Ag2PtMg3 (space group P4/mmm, No. 123) / SevenNet-0 (machine-learned potential) / lowest q = 0 optical phonon frequency ν_opt (minus sign if imaginary): 65.79 cm^-1
ZrMo2Mn (space group F-43m), on the lattice of TiMo2Mn / GGA-PBEsol / avg. NN distance rNN: 2.631 Å / mean bond length between the Zr site and its 8 nearest neighbours: 2.631 Å
CuNiLa2 (space group P21/m, No. 11) / r²SCAN / ΔEf: -0.23 eV atom⁻¹
NbZrSe3Te (space group Pm, No. 6), +3% equibiaxial strain in (001), other strain components zero / HSE12s / theoretical band gap: 0.00 eV